First-principles data

Crystal  Space group  System  Functional  Remark  Substitution energy E_sub [eV]
BaGaAl  P4/nmm, No. 129  mercury substitutional on gallium, 1 of 8 replaced  PET-OMat-S (machine-learned potential)  -  0.16
Bi3InS6  Cm  Sb substituting for Bi (site 3 of 3), 1 in 9  r²SCAN+rVV10  -  0.36
Cs2NaCeCl6  Fm-3m, No. 225  barium substitutional on cesium, 1 of 8 replaced  DFT-PBEsol  -  0.51
ordered ZnSe0.8Te0.2  Cm, No. 8  gallium substitutional on zinc (next to 3 Se and 1 Te), 1 of 15 replaced  DFT-HSE06  -  1.71
Sc2S2Se  Immm, No. 71  titanium substitutional on scandium, 1 of 18 replaced  DFT-r2SCAN  -  1.91
SrNiSiN  P4/nmm  C substituting for N, 1 in 8  DFT-HSE06  -  3.03
Sr4Zn2AlSi5  P-6m2, No. 187  silver substitutional on zinc, 1 of 6 replaced  DFT (LDA)  doubtful: it includes the strain energy of another functional's geometry  0.17
GeTe (germanium telluride)  -  bromine substitutional on tellurium (2-fold site) in a sheet, 1 of 16 replaced  DFT-PBEsol  doubtful  -0.31